According to ωB97M-V/SMD//B3LYP-D4, the aqueous cleavage of the Ga-O bond of Ga(OH)2(H2O)-OSn(OH)3 (a cluster model of an oxide of In, Ga, Zn or Sn, such as IGZO or ITO) by H2O2 (keeping its O-O bond) (explicit solvation by 3 further H2O, 1 mol dm⁻³ etchant, mechanism in which the metal first coordinates the new ligand) (remark: this method missed its lab check; the metal has fewer neighbors than in many solids, so may react far more easily than its film; the metal may hold too few waters; ωB97M-V's barriers on metals are below measured ones; forms with a further bridge, which can be much lower, were left out) has a ΔG‡ at 25 °C (maximum rise in G from the reactants or any prior minimum) of 59.3 kJ/mol and a log10 of the per-bond transition state theory rate in s⁻¹ at 25 °C in 1 M etchant of 2.4.
According to DLPNO-CCSD(T)/CBS//B3LYP-D4 plus ωB97M-V/SMD solvation, the aqueous oxidation of the Si-P bond of SiH2(OH)-PH2 (a cluster model of phosphorus-doped silicon) by H2O2 (3 additional explicit water molecules, 1 M etchant, stepwise oxidation, alternative to the lowest pathway found) (remark: this method missed its lab check) has a ΔG‡ at 25 °C (maximum rise in G from the reactants or any prior minimum) of 109.4 kJ/mol.
According to PBE0-D3(BJ)/SMD//B3LYP-D4, the aqueous cleavage of the B-O bond of [B(OH)F2-OSiH3]⁻ (a cluster model of borosilicate glass) by F⁻ (3 further explicit waters, etchant at 1 mol/L, dissociative path) (remark: this method missed its lab check; continuum solvation is poor at so high a charge) has a ΔG‡ at 25 °C (maximum rise in G from the reactants or any prior minimum) of 121.2 kJ/mol and a log10 of the per-bond transition state theory rate in s⁻¹ at 25 °C in 1 M etchant of -8.4.
At the PBE0-D3(BJ)/SMD//B3LYP-D4 level, F⁻-induced Si–O scission of Si(NHSiH3)2(OH)-OSiH3 (SiON cluster model) in water (3 additional explicit H₂O, etchant at 1 mol L⁻¹, associative reaction path) (remark: this method missed its lab check) shows a ΔG‡ at 25 °C (maximum rise in G from the reactants or any prior minimum) of 70.9 kJ/mol and a log10 of the per-bond transition state theory rate in s⁻¹ at 25 °C in 1 M etchant of 0.4.
At the PBE0-D3(BJ)/SMD//B3LYP-D4 level, the wet-etch step in which HF and H3O⁺ in water jointly break the B-N bond of the SiBN cluster model B(OH)2-NHSiH3 (reactants plus 3 explicit H2O, preformed etchant complex conc. 1 M, associative mechanism) (remark: this method missed its lab check) shows a ΔG‡ at 25 °C (maximum rise in G from the reactants or any prior minimum) of 41.0 kJ/mol and a base-10 logarithm of the per-bond Eyring rate in s⁻¹ at 25 °C and a pre-associated etchant concentration of 1 mol L⁻¹ of 5.6.
According to r2SCAN-D4/SMD//B3LYP-D4, OH⁻-mediated Y–O bond scission in the Y2O3 model cluster Y(OH)F(H2O)-OY(OH)2(H2O) in water (explicit solvation by 3 extra waters, 1 molar etchant, hydrolytic mechanism) (remark: this method missed its lab check; the metal has fewer neighbors than in many solids, so may react far more easily than its film; the metal may hold too few waters; ωB97M-V's barriers on metals are below measured ones; forms with a further bridge, which can be much lower, were left out) has a ΔG‡ at 25 °C (maximum rise in G from the reactants or any prior minimum) of 34.3 kJ/mol and a log10 of the per-bond transition state theory rate in s⁻¹ at 25 °C in 1 M etchant of 6.8.
At the ωB97M-V/SMD//B3LYP-D4 level, Si(SiH3)3-Cl + OH⁻ (Si-Cl cleavage in water, cluster model of halogen-etched Si) (microsolvated by 3 additional H2O, c(etchant) = 1 mol/L, direct path without an adduct) (remark: this method missed its lab check; rough, as its top isn't a saddle) shows a ΔG‡ at 25 °C (maximum rise in G from the reactants or any prior minimum) of 40.4 kJ/mol and a log10 of the per-bond transition state theory rate in s⁻¹ at 25 °C in 1 M etchant of 5.7.
At the PBE0-D3(BJ)/SMD//B3LYP-D4 level, Ge–Ge bond rupture on HF2⁻ attack in aqueous medium (germanium represented by the cluster Ge(GeH3)F2–GeH3) (plus 3 explicit H2O, etchant conc. 1 M, proceeding associatively on a path other than the lowest found) (remark: this method missed its lab check; rough, as a constrained structure stands in for a saddle; ωB97M-V's barriers for Ge and SiGe are far above those from measured etch rates) shows a ΔG‡ at 25 °C (maximum rise in G from the reactants or any prior minimum) of 144.6 kJ/mol.
At the r2SCAN-D4/SMD//B3LYP-D4 level, the aqueous-phase Ge–Ge cleavage reaction of GeH2(GeH3)-GeH3 (a cluster model for Ge) with HCl (direct reaction with 1 M pre-associated etchant without forming an adduct, 3 extra explicit solvent waters) (remark: this method missed its lab check; ωB97M-V's barriers for Ge and SiGe are far above those from measured etch rates) shows a ΔG‡ at 25 °C (maximum rise in G from the reactants or any prior minimum) of 143.5 kJ/mol and a base-10 logarithm of the per-bond Eyring rate in s⁻¹ at 25 °C and a pre-associated etchant concentration of 1 mol L⁻¹ of -12.4.
According to PBE0-D3(BJ)/SMD//B3LYP-D4, the breaking of the Si-O bond in a cluster model of SiO2, Si(OSiH3)3-OH, on reaction with H2SO4 in the aqueous phase (reactants plus 3 explicit H2O, preformed etchant complex conc. 1 M, associative mechanism) (remark: this method missed its lab check) has a ΔG‡ at 25 °C (maximum rise in G from the reactants or any prior minimum) of 80.0 kJ/mol and a base-10 logarithm of the per-bond Eyring rate in s⁻¹ at 25 °C and a pre-associated etchant concentration of 1 mol L⁻¹ of -1.2.
According to r2SCAN-D4/SMD//B3LYP-D4, the oxidation of the Ge–Si bond in Ge(SiH3)(OH)2-SiH3 (a cluster model of SiGe) by aqueous H2O2 in the presence of F⁻ (3 extra waters included explicitly, relative to the preassociated etchant at 1 M, multistep oxidation path) (remark: this method missed its lab check; ωB97M-V's barriers for Ge and SiGe are far above those from measured etch rates) has a ΔG‡ at 25 °C (maximum rise in G from the reactants or any prior minimum) of 55.9 kJ/mol and a base-10 logarithm of the per-bond Eyring rate in s⁻¹ at 25 °C and a pre-associated etchant concentration of 1 mol L⁻¹ of 3.0.
According to ωB97M-V/C-PCM//B3LYP-D4, the wet-etch step in which aqueous HF cleaves the Si-H bond of SiGe (modeled as the cluster Si(GeH3)2F-H) (3 additional explicit H₂O, etchant at 1 mol L⁻¹, associative reaction path) (remark: this method missed its lab check) has a ΔG‡ at 25 °C (maximum rise in G from the reactants or any prior minimum) of 71.7 kJ/mol and a log10 of the per-bond transition state theory rate in s⁻¹ at 25 °C in 1 M etchant of 0.2.
According to PBE0-D3(BJ)/SMD//B3LYP-D4, the aqueous-phase reaction in which H2O2 oxidizes the Ge-H bond of a GeH(SiH3)F-H cluster used to model SiGe (3 extra explicit H2O, [etchant] = 1 M, multistep oxidation pathway) (remark: this method missed its lab check; ωB97M-V's barriers for Ge and SiGe are far above those from measured etch rates) has a ΔG‡ at 25 °C (maximum rise in G from the reactants or any prior minimum) of 127.1 kJ/mol and a log10 of the per-bond transition state theory rate in s⁻¹ at 25 °C in 1 M etchant of -9.5.
At the ωB97M-V/C-PCM//B3LYP-D4 level, the splitting of the B–O bond of B(OH)2-OSi(OH)3 (a molecular model of borosilicate glass) on reaction with H2SO4 in water (reactants plus 3 explicit H2O, preformed etchant complex conc. 1 M, associative mechanism) (remark: this method missed its lab check) shows a ΔG‡ at 25 °C (maximum rise in G from the reactants or any prior minimum) of 59.6 kJ/mol and a base-10 logarithm of the per-bond Eyring rate in s⁻¹ at 25 °C and a pre-associated etchant concentration of 1 mol L⁻¹ of 2.3.
According to ωB97M-V/SMD//B3LYP-D4, the breaking of the Ge-Si bond in a cluster model of SiGe, GeH(GeH3)(SiH3)-SiH3, on reaction with HF in the aqueous phase (microsolvated by 3 additional H2O, c(etchant) = 1 mol/L, direct path without an adduct) (remark: this method missed its lab check; ωB97M-V's barriers for Ge and SiGe are far above those from measured etch rates) has a ΔG‡ at 25 °C (maximum rise in G from the reactants or any prior minimum) of 178.9 kJ/mol, a log10 of the per-bond transition state theory rate in s⁻¹ at 25 °C in 1 M etchant of -18.6 and a log10 of the bimolecular Eyring rate constant per bond (L mol⁻¹ s⁻¹, 25 °C, dilute limit) of -18.6.
According to LC-ωPBE-D3(BJ)/SMD//B3LYP-D4, aqueous-phase Si–N bond cleavage by H2O, aided by F⁻, in the SiN_x model cluster Si(NH2)2F-NHSiH3 (3 additional explicit H₂O, etchant at 1 mol L⁻¹, associative reaction path) (remark: this method missed its lab check; probably overstates the barrier, as another protonated group would leave first; ωB97M-V's Si-N barriers are far below those from measured etch rates) has a ΔG‡ at 25 °C (maximum rise in G from the reactants or any prior minimum) of 65.6 kJ/mol and a log10 of the per-bond transition state theory rate in s⁻¹ at 25 °C in 1 M etchant of 1.3.
According to LC-ωPBE-D3(BJ)/SMD//B3LYP-D4, the aqueous oxidation of the Si-Sn bond of Si(OH)3-SnH3 (a cluster model of SiGeSn) by HO2⁻ (3 further explicit waters, etchant at 1 mol/L, multistep oxidation) (remark: this method missed its lab check) has a ΔG‡ at 25 °C (maximum rise in G from the reactants or any prior minimum) of 43.1 kJ/mol and a log10 of the per-bond transition state theory rate in s⁻¹ at 25 °C in 1 M etchant of 5.3.
According to PBE0-D3(BJ)/SMD//B3LYP-D4, Si–O bond cleavage in SiH2(OSiH3)–OSiH3 (hydrogen silsesquioxane cluster model) by HF with H3O⁺ in aqueous solution (reactants plus 3 explicit H2O, preformed etchant complex conc. 1 M, associative mechanism) (remark: this method missed its lab check) has a ΔG‡ at 25 °C (maximum rise in G from the reactants or any prior minimum) of 65.1 kJ/mol and a base-10 logarithm of the per-bond Eyring rate in s⁻¹ at 25 °C and a pre-associated etchant concentration of 1 mol L⁻¹ of 1.4.
At the ωB97M-V/SMD//B3LYP-D4 level, the aqueous Hf(OH)3-OHf(OH)3 + F⁻ reaction (Hf–O cleavage, HfO2 cluster model) (explicit solvation by 3 further H2O, 1 mol dm⁻³ etchant, mechanism in which the metal first coordinates the new ligand) (remark: this method missed its lab check; the metal has fewer neighbors than in many solids, so may react far more easily than its film; the metal may hold too few waters; ωB97M-V's barriers on metals are below measured ones; forms with a further bridge, which can be much lower, were left out) shows a ΔG‡ at 25 °C (maximum rise in G from the reactants or any prior minimum) of 53.2 kJ/mol and a log10 of the per-bond transition state theory rate in s⁻¹ at 25 °C in 1 M etchant of 3.5.
At the ωB97M-V/SMD//B3LYP-D4 level, the breaking of the Si-C bond by H2O attack on Si(OSiH3)3-CH3 (a molecular model of low-k organosilicate) in aqueous media (in pure water, 3 extra waters treated explicitly, associative pathway other than the most favorable one found) (remark: this method missed its lab check) shows a ΔG‡ at 25 °C (maximum rise in G from the reactants or any prior minimum) of 210.8 kJ/mol.
According to r2SCAN-D4/SMD//B3LYP-D4, the cleavage of the In–O bond of the indium silicate cluster model In(OH)2(H2O)-OSi(OH)3 by OH⁻ in water (explicit solvation by 3 extra waters, 1 molar etchant, hydrolytic mechanism) (remark: this method missed its lab check; the metal has fewer neighbors than in many solids, so may react far more easily than its film; the metal may hold too few waters; ωB97M-V's barriers on metals are below measured ones; forms with a further bridge, which can be much lower, were left out) has a ΔG‡ at 25 °C (maximum rise in G from the reactants or any prior minimum) of 25.3 kJ/mol and a log10 of the per-bond transition state theory rate in s⁻¹ at 25 °C in 1 M etchant of 8.4.
At the ωB97M-V/SMD//B3LYP-D4 level, the reaction in which H2O2 oxidises the Ge–Ge bond of the germanium model fragment GeH(GeH3)F-GeH3 in an aqueous medium (3 extra explicit H2O, [etchant] = 1 M, multistep oxidation pathway) (remark: this method missed its lab check; ωB97M-V's barriers for Ge and SiGe are far above those from measured etch rates) shows a ΔG‡ at 25 °C (maximum rise in G from the reactants or any prior minimum) of 132.8 kJ/mol, a log10 of the per-bond transition state theory rate in s⁻¹ at 25 °C in 1 M etchant of -10.5 and a log10 of the bimolecular Eyring rate constant per bond (L mol⁻¹ s⁻¹, 25 °C, dilute limit) of -10.5.
According to ωB97M-V/SMD//B3LYP-D4, the aqueous cleavage of the Si-O bond of SiF3-OSi(NH2)3 (a cluster model of silicon oxynitride) by acid hydrolysis with H3O⁺ (3 further explicit waters, etchant at 1 mol/L, associative path) (remark: this method missed its lab check) has a ΔG‡ at 25 °C (maximum rise in G from the reactants or any prior minimum) of 28.7 kJ/mol and a log10 of the per-bond transition state theory rate in s⁻¹ at 25 °C in 1 M etchant of 7.8.
At the ωB97M-V/C-PCM//B3LYP-D4 level, Si-Si scission by OH⁻(aq) (Si model cluster: SiH2(OH)-SiH3) (3 additional explicit H₂O, etchant at 1 mol L⁻¹, associative reaction path) (remark: this method missed its lab check) shows a ΔG‡ at 25 °C (maximum rise in G from the reactants or any prior minimum) of 47.8 kJ/mol and a log10 of the per-bond transition state theory rate in s⁻¹ at 25 °C in 1 M etchant of 4.4.